Calculated properties

bixbyite In2O3 (Ia-3), Cr on In's site, on the In site with 6 O neighbours at a mean 2.18 Å, net spin 2 μB at charge +1 and 3 μB at charge 0, in a metastable form at charge +1 by HSE06 (remark: the host also self-traps holes; from an extrapolated curve; such barriers missed their lab check, and real ones can be far lower) => classical capture barrier from the configuration-coordinate curves (hole capture at charge 0) 0.01 eV
wurtzite gallium nitride, substitutional Rh impurity at the Ga site, net spin 2 μB at charge 0 and 3 μB at charge -1 by r²SCAN (remark: from an extrapolated curve; such barriers missed their lab check, and real ones can be far lower) => classical capture barrier from the configuration-coordinate curves (hole capture at charge -1) 0.56 eV
diamond cubic silicon, H-C pair (Hᵢ–C_Si), net spin 1 μB at charge 0 and 0 μB at charge -1 by HISS (remark: such barriers missed their lab check, and real ones can be far lower) => classical capture barrier from the configuration-coordinate curves (electron capture at charge 0) 0.01 eV, Marcus capture barrier (electron capture at charge 0) 0.02 eV
IGZO (P2/m), interstitial F atom, with its cations ordered, net spin 3 μB at charge +2 and 2 μB at charge +1, in a metastable form at charge +1 by HISS (remark: the same atoms are lower as another defect; from an extrapolated curve; such barriers missed their lab check, and real ones can be far lower) => classical capture barrier from the configuration-coordinate curves (electron capture at charge +2) 0.59 eV, Marcus capture barrier (electron capture at charge +2) 0.78 eV, Marcus capture barrier (hole capture at charge +1) 0.14 eV
monoclinic zirconia, substitutional Te impurity at the O site, on the O site with 4 Zr neighbours at a mean 2.21 Å, net spin 1 μB at charge +3 and 0 μB at charge +2, in a metastable form at charge +2 by HSE06 (remark: it has rearranged away from the named sites; one charge is never the lowest (negative U); the host also self-traps holes; such barriers missed their lab check, and real ones can be far lower) => classical capture barrier from the configuration-coordinate curves (hole capture at charge +2) 0.54 eV, Marcus capture barrier (hole capture at charge +2) 0.31 eV
monoclinic hafnium oxide (P2₁/c), substitutional S impurity at the O site, on the O site with 3 Hf neighbours at a mean 2.08 Å, net spin 0 μB at charge +8 and 1 μB at charge +7 by HISS (remark: it has rearranged away from the named sites; the same atoms are lower as another defect; one charge is never the lowest (negative U); an unsure charge correction; the carrier changes its orbital on the way; one vibration describes it poorly; the host also self-traps holes; such barriers missed their lab check, and real ones can be far lower) => classical capture barrier from the configuration-coordinate curves (hole capture at charge +7) 0.24 eV, Marcus capture barrier (hole capture at charge +7) 0.10 eV
alpha-quartz silica (P3₂21), H-B pair (Hᵢ–B_Si), net spin 1 μB at charge -1 and 0 μB at charge -2 by r²SCAN (remark: one charge is never the lowest (negative U); it has rearranged away from the named sites; the pair isn't bound at some charges; one vibration describes it poorly; such barriers missed their lab check, and real ones can be far lower) => classical capture barrier from the configuration-coordinate curves (electron capture at charge -1) 0.14 eV, Marcus capture barrier (electron capture at charge -1) 0.04 eV, Marcus capture barrier (hole capture at charge -2) 0.44 eV
4H-SiC (P63mc), F on C's site next to a vacancy of Si, on the hexagonal site of C and the quasi-cubic site of Si, net spin 1 μB at charge 0 and 0 μB at charge -1 by HSE06 (remark: the carrier changes its orbital on the way; such barriers missed their lab check, and real ones can be far lower) => classical capture barrier from the configuration-coordinate curves (electron capture at charge 0) 0.31 eV, Marcus capture barrier (electron capture at charge 0) 0.36 eV, Marcus capture barrier (hole capture at charge -1) 1.86 eV
α-alumina (R-3c), interstitial Au atom, net spin 0 μB at charge +3 and 1 μB at charge +2, in a metastable form at charge +2 by DD-r²SCAN (remark: the same atoms are lower as another defect; one vibration describes it poorly; such barriers missed their lab check, and real ones can be far lower) => classical capture barrier from the configuration-coordinate curves (hole capture at charge +2) 1.27 eV
beta-silicon nitride, substitutional Ge impurity at the N site, on the N site with 3 Si neighbours at a mean 1.74 Å, net spin 1 μB at charge -2 and 0 μB at charge -3 by r²SCAN (remark: it has rearranged away from the named sites; one charge is never the lowest (negative U); from an extrapolated curve; such barriers missed their lab check, and real ones can be far lower) => classical capture barrier from the configuration-coordinate curves (hole capture at charge -3) 1.54 eV
3C-gallium phosphide, substitutional Tc impurity at the Ga site, net spin 0 μB at charge 0 and 1 μB at charge -1 by DD-r²SCAN (remark: from an extrapolated curve; such barriers missed their lab check, and real ones can be far lower) => classical capture barrier from the configuration-coordinate curves (electron capture at charge 0) 0.31 eV
CuAu-I ordered InGaAs2 (P-4m2), vacancy of In, net spin 1 μB at charge 0 and 2 μB at charge -1 by HSE06 (remark: a lower electronic state was found; such barriers missed their lab check, and real ones can be far lower) => classical capture barrier from the configuration-coordinate curves (electron capture at charge 0) 0.03 eV, classical capture barrier from the configuration-coordinate curves (hole capture at charge -1) 0.02 eV
wurtzite aluminum nitride (P6₃mc), substitutional Si impurity at the N site, net spin 1 μB at charge 0 and 0 μB at charge -1 by HSE06 (remark: such barriers missed their lab check, and real ones can be far lower) => classical capture barrier from the configuration-coordinate curves (electron capture at charge 0) 1.40 eV, Marcus capture barrier (electron capture at charge 0) 1.40 eV, Marcus capture barrier (hole capture at charge -1) 1.81 eV
β-gallium oxide (C2/m), substitutional N impurity at the O site, on the O site with 4 Ga neighbours at a mean 2.01 Å, net spin 1 μB at charge 0 and 0 μB at charge -1, in a metastable form at charge 0 by r²SCAN (remark: such barriers missed their lab check, and real ones can be far lower) => classical capture barrier from the configuration-coordinate curves (electron capture at charge 0) 0.09 eV
C (Fd-3m), Ni on C's site, net spin 3 μB at charge -1 and 2 μB at charge -2 by HISS (remark: from an extrapolated curve; such barriers missed their lab check, and real ones can be far lower) => classical capture barrier from the configuration-coordinate curves (electron capture at charge -1) 0.90 eV
diamond-cubic germanium, substitutional Mo atom, net spin 2 μB at charge 0 and 1 μB at charge -1 by r²SCAN (remark: the spin is unsure; one charge would lose its carrier to a band; such barriers missed their lab check, and real ones can be far lower) => classical capture barrier from the configuration-coordinate curves (electron capture at charge 0) 0.11 eV, Marcus capture barrier (electron capture at charge 0) 0.11 eV, classical capture barrier from the configuration-coordinate curves (hole capture at charge -1) 1.13 eV, Marcus capture barrier (hole capture at charge -1) 0.95 eV
disilicon dinitride oxide (Cmc2₁), substitutional Zn impurity at the Si site, net spin 2 μB at charge 0 and 1 μB at charge -1, in a metastable form at charge -1 by DD-r²SCAN (remark: from an extrapolated curve; such barriers missed their lab check, and real ones can be far lower) => classical capture barrier from the configuration-coordinate curves (hole capture at charge -1) 0.41 eV